Computed values

[r2SCAN+rVV10] C10H18Cl4N4O2W (space group C2/c): atomic volume = 11.1 A^3/atom
[r²SCAN] strontium bismuth osmium oxide (Sr2BiOsO6) (space group C2/m): energy offset ΔE to the next same-spin valence band = 0.03 eV
[r²SCAN] intermetallic Ca2Pt2ZnIn3 (space group Cm): PDOS(E_F) of calcium 3d orbitals per eV per atom of Ca = 0.32, PDOS(E_F) of platinum 5d orbitals per eV per atom of Pt = 0.19, PDOS(E_F) of zinc 3d orbitals per eV per atom of Zn = 0.010, PDOS(E_F) of indium 5s orbitals per eV per atom of In = 0.059, PDOS(E_F) of indium 5p orbitals per eV per atom of In = 0.52
[r2SCAN+rVV10] Ra4SbBr4 (space group C2/m): DOS(E_F) = 0.43 per eV per atom